α-Al2O3 in R-3c, Mg on Al's site
functional: DFT (r2SCAN)
dNN(Mg–O) at q = 0: 1.89 Å
Mg off-site displacement, q = 0: 0.14 Å